DFT results

Compound & Case & Method & Net spin on the atom (in its Voronoi cell) [electrons] \\
\hline
diamond cubic silicon & substitutional C paired with substitutional Zn, charge -1, spin 1/2, about Cs symmetry, nucleus: Si with 4 Si at 2.35 to 2.36 Å, 3.88 Å from the atom with the most spin, mean of 2 alike & r2SCAN on HSE06 geometries & 0.018 \\